Calculated properties

K2LaPaSe4 (P2/m)
functional: r2SCAN+rVV10
electronic DOS at the Fermi energy: 0.34 per eV per atom

PdBe4Al (F-43m, cubic)
functional: r2SCAN
electronic DOS at the Fermi energy: 0.17 per eV per atom

filled skutterudite LaRu4As12 (Im-3, cubic)
functional: r2SCAN
electronic DOS at the Fermi energy: 0.40 per eV per atom

SmScSi (I4/mmm, tetragonal)
functional: r2SCAN
electronic DOS at the Fermi energy: 0.52 per eV per atom

Ni12AlB5 (Immm, orthorhombic)
functional: r2SCAN
electronic DOS at the Fermi energy: 0.42 per eV per atom

ScFe2Ga2C (P4/mmm)
functional: r2SCAN
electronic DOS at the Fermi energy: 0.56 per eV per atom

Sr2Ni3Zn2 (C2/m)
functional: r2SCAN
electronic DOS at the Fermi energy: 0.55 per eV per atom

Ag7SeS2F2 (Imm2, orthorhombic)
functional: r2SCAN
electronic DOS at the Fermi energy: 0.27 per eV per atom